DFT results

compound & symmetry & case & method & remark & result & expt. \\
\hline
Cd4Zn2S3Te3 & P1, no. 1 & neutral sulfur vacancy defect (v_S) (next to 3 Cd and 1 Zn), 24-atom cell, from the pure elements & LDA & doubtful: it includes the strain energy of another functional's geometry & formation energy 3.2 eV & - \\
Ag8Sn3(100) surface & C2/m, no. 12 & 13.6 Å film & HSE06 & - & theoretical band gap 0.0 eV & - \\
Sc3ZnN & Cmcm, no. 63 & - & PBEsol & - & lowest optical phonon at the zone centre (negative if imaginary) 98.07 cm⁻¹ & - \\
SrPdZnGe2 & I-4m2, no. 119 & indium on the palladium site (In_Pd), 1 in 5 & PBEsol & - & density of states within about 0.4 eV of the Fermi level 0.296 states/eV per atom & - \\
BaPt2Al2(100) surface & I4/mmm, no. 139 & 8.5 Å film & HSE06 & doubtful: it includes the strain energy of another functional's geometry & surface energy 1.0 J/m² & - \\
MgHg3Zn2S6 & Cm, no. 8 & aluminum on the zinc site (Al_Zn) (site 1 of 2), 1 in 6 & r2SCAN & - & lattice constant a 15.08 Å; lattice constant b 4.000 Å; lattice constant c 9.603 Å; mean distance from the doped site to its 4 nearest neighbours 2.287 Å; change in volume per atom 0.829 % & - \\
B6C & R-3m, no. 166 & - & mBEEF & - & density of states within about 0.4 eV of the Fermi level 0.147 states/eV per atom & - \\
HfZrGa2(110) surface & I41md, no. 109 & 5.4 Å film & MACE-MPA-0 (machine-learned potential) & - & surface energy 1.5 J/m² & - \\
Na4InBr5 & I4/m & (100) surface, 14.4 Å film & r2SCAN & - & surface energy 0.2 J/m² & - \\
B4P3N & Imm2, no. 44 & - & r2SCAN+rVV10 & - & volume 15 Å³ per atom & - \\
Ca3Pt2Rh2Ge4 & Immm & - & MVS & - & density of states within about 0.4 eV of the Fermi level 0.366 states/eV per atom & - \\
Y2Pt2Bi(100) surface & P4/mbm, no. 127 & 11.8 Å film & r2SCAN & - & work function 3.4 eV & - \\
ZrV3C4 & R-3m, no. 166 & - & r2SCAN & - & lattice constant a 3.041 Å; lattice constant c 29.60 Å; density 6.139 g/cm³; mean distance to the nearest neighbour 2.126 Å; shortest distance between two atoms 2.104 Å & - \\
CoPtNi2(100) surface & I4/mmm, no. 139 & 9.0 Å film & optB86b-vdW & - & magnetic moment 0.9 μB per atom & - \\
HfZrTaS6 & P3m1, no. 156 & - & r2SCAN+rVV10 & - & density of states within about 0.4 eV of the Fermi level 0.263 states/eV per atom & - \\
CaLaCd2 & Fm-3m & Sc substituting for Ca, 12.5% Sc & r2SCAN & - & density of states within about 0.4 eV of the Fermi level 0.678 states/eV per atom & - \\
MgTa2S4 & Pnnm, no. 58 & - & PET-MAD-S 1.6+D3(BJ) (machine-learned potential) & - & shear modulus (Hill average) 60.27 GPa; Young's modulus (Hill average) 148.4 GPa; Poisson's ratio (Hill average) 0.231; longitudinal speed of sound in a polycrystal 5.000 km/s; transverse speed of sound in a polycrystal 2.957 km/s; elastic Debye temperature 374.2 K & - \\
CdZn3S2Te2 & P-4m2 & As substituting for S, 1 in 8 & PET-OMAD-S (machine-learned potential) & - & substitution energy 1.7 eV & - \\
Sr3MnN3 & P63/m, no. 176 & - & HISS & - & largest spin moment on one atom 1.689 μB & - \\
Mg2GaHg5Te8 & I-42m & far pair & LDA & doubtful & net spin moment of the cell 0.194 μB; largest spin moment on one atom 0.039 μB & - \\
α-NiS(10-10) surface & - & 11.8 Å film & r2SCAN & - & density of states within about 0.2 eV of the Fermi level 0.650 states/eV per atom & - \\
Hf6In5Sb(010) surface & Cmmm, no. 65 & 13.2 Å film & r2SCAN & - & surface energy 1.3 J/m² & - \\
SrPd2In & P63/mmc, no. 194 & neutral argon in an interstitial position (Ar_i), 32-atom cell, from the pure elements & SevenNet-0 (machine-learned potential) & - & formation energy 0.9 eV & - \\
InSn3Bi & P21/m & (100) surface, 7.7 Å film & HSE12s+SOC & - & theoretical band gap 0.0 eV & - \\
Se & P3121, no. 152 & substitutional beryllium (Be_Se), 3.7% Be & HSE12 & doubtful & theoretical widest gap near the Fermi level 1.583 eV; theoretical gap between filled and empty levels 1.583 eV & undoped Se (P3121): band gap = 1.81 eV \\
Si4SeS & P-1, no. 2 & - & LDA & - & volume 21 Å³ per atom & - \\
NiAlGe & F-43m, no. 216 & palladium on the nickel site (Pd_Ni), 1 in 8 & r2SCAN & - & substitution energy -0.1 eV & - \\
Fe2Pt3Al & Cmmm, no. 65 & - & EAM (force field) & - & volume 14 Å³ per atom & - \\
Ca4Ga2N(101) surface & I41/amd, no. 141 & 9.3 Å film & HISS & - & density of states within about 0.2 eV of the Fermi level 0.291 states/eV per atom & - \\
Ni2AgIn2 & P3m1 & (11-20) surface, 6.4 Å film & HSEsol & - & theoretical band gap 0.0 eV & - \\
PtCo2NiIrAl5 & Cm, no. 8 & - & PBEsol & - & formation energy -0.7 eV per atom & - \\
Sc6Sn2N(111) surface & Fm-3m, no. 225 & 20.5 Å film & HSE06 & - & theoretical band gap 0.0 eV & - \\